Computed values

## corundum (Al₂O₃), substitutional C impurity at the O site, spin magnetic moments of 1 and 0 μB in charge states -1 and -2, respectively, metastable in charge state -1
r²SCAN results
remark: this method missed its lab check
charge-state transition level (-/2-) referenced to the VBM: 3.52 eV
charge-state transition level (-/2-) under the CBM: 3.63 eV

## alpha-quartz SiO₂ in P3₂21, defect pair of a substitutional Zr impurity at the Si site and interstitial O, spin magnetic moments of 1 and 0 μB in charge states -1 and -2, respectively, metastable in charge state -2
HSE06 results
charge-state transition level (-/2-) referenced to the VBM: 4.41 eV
charge-state transition level (-/2-) under the CBM: 3.41 eV

## rutile SnO2 in P42/mnm, S on O's site, net spin 1 μB at charge +5 and 0 μB at charge +4
HSE06 results
remark: one charge is never the lowest (negative U); the same atoms are lower as another defect; it has rearranged away from the named sites; an unsure charge correction
charge-state transition level (5+/4+) referenced to the VBM: 0.66 eV
charge-state transition level (5+/4+) under the CBM: 2.21 eV

## Al₈SbAs₇ in F-43m, substitutional B impurity at the As site, atomically ordered alloy, substitution at the 4b Wyckoff site, 4 neighbouring Al atoms, average site–Al distance 2.48 Å
DD-RSH-CAM results
remark: may be too deep
charge-state transition level (-/2-) referenced to the VBM: 0.67 eV
charge-state transition level (-/2-) under the CBM: 1.12 eV

## Dy2O3 in Ia-3, interstitial Cr
DD-RSH-CAM results
remark: a lower state may be missing; less sure for a partly filled d or f shell; the host's gap may be too wide; this method missed its lab check
charge-state transition level (+/0) referenced to the VBM: 6.06 eV
charge-state transition level (+/0) under the CBM: 0.67 eV

## wurtzite AlN in P63mc, Zn on Al's site next to a vacancy of Al, in its lowest form at each charge
r²SCAN results
remark: the spin is unsure; its two charges lie on unlike sites or axes; not checked against measurements
charge-state transition level (0/-) referenced to the VBM: 0.88 eV
pressure coefficient of the (0/-1) charge transition level with respect to the valence band edge: -10 meV/GPa
d[EC − ε(0/-1)]/dP: 52 meV/GPa

## HfO2 in Pca21, Y on Hf's site next to a vacancy of O, in its lowest form at each charge
r²SCAN results
remark: not checked against measurements
charge-state transition level (+/0) referenced to the VBM: 3.06 eV
pressure coefficient of the (+1/0) charge transition level with respect to the valence band edge: -6 meV/GPa
d[EC − ε(+1/0)]/dP: 17 meV/GPa

## cubic BAs, substitutional Mn impurity at the B site, lowest-energy configuration for each charge state
r²SCAN results
remark: not checked against measurements
charge-state transition level (0/-) referenced to the VBM: 0.46 eV
pressure coefficient of the (0/-1) charge transition level with respect to the valence band edge: 7 meV/GPa
d[EC − ε(0/-1)]/dP: -14 meV/GPa

## 4H-SiC in P6₃mc, defect pair of a substitutional B impurity at the Si site and a substitutional Mg impurity at the Si site, lowest-energy configuration for each charge state
HSE06 results
remark: the spin is unsure; not checked against measurements
charge-state transition level (-/2-) referenced to the VBM: 1.13 eV
pressure coefficient of the (-1/-2) charge transition level with respect to the valence band edge: 3 meV/GPa
d[EC − ε(-1/-2)]/dP: -1 meV/GPa

## InAl3As4 in P-43m, Pt on In's site, an ordered alloy
G0W0@r2SCAN + r2SCAN relaxation energies results
remark: spin-orbit coupling matters here, and is left out; less sure for a partly filled d or f shell; a charge may not be stable; a doubtful quasiparticle; not converged with the cell's size; not checked against measurements
charge-state transition level (2+/+) referenced to the VBM: 0.17 eV

## β-Si3N4 in P63/m, vacancy of Si next to interstitial H, net spin 1 μB at charge 0 and 0 μB at charge -1
HISS results
remark: this method missed its lab check
charge-state transition level (0/-) referenced to the VBM: 1.64 eV
charge-state transition level (0/-) under the CBM: 4.99 eV

## α-quartz GeO₂ in P3₁21, substitutional Y impurity at the Ge site, net magnetization 1 μB (q = 0), 0 μB (q = -1)
HSE06 results
remark: the same atoms are lower as another defect
charge-state transition level (0/-) referenced to the VBM: 1.78 eV
charge-state transition level (0/-) under the CBM: 3.80 eV